DFT results

Ge-I, interstitial Au atom (Au<sub>i</sub>), in the q = +1 charge state by HSE06 (remark: rough, as an atom is too loosely held to be harmonic) -> force constant k of the Au–Ge stretch (6 nearest Ge atoms) 4.8 eV/Å²